| formula | system | functional | remark | energy of segregation from the same kind of site in bulk NiAl to the most stable site (negative if bound) [eV] |
|---|---|---|---|---|
| Mo substituting for Al at the Σ3 (112)[1-10] symmetric tilt grain boundary in CsCl-type NiAl | with 1.24 solute atoms per square nanometre | DFT (r2SCAN) | not checked against measurements | -0.27 |